DFT-r2SCAN gives AlGaI₆O₁₈ (P3) a mixing energy relative to AlI₃O₉ and GaI₃O₉ in the P63 structure of -0.057 meV atom⁻¹.